First-principles data

Compound  Space group  Case  Functional  Remark  Typical nearest-neighbor distance d(Mo–Mo) [Å]  Typical shortest Mo–Si distance for each Mo atom [Å]  Typical nearest-neighbor distance d(Si–Si) [Å]
MoSi2  I4/mmm  randomly placed Si vacancies, 12.2 per 100 lattice sites, or 18% of the Si sites  PBEsol  the lattice partly rebuilt itself on relaxing; a cell changed shape, which a film might not allow; not fully relaxed  3.04  2.51  2.52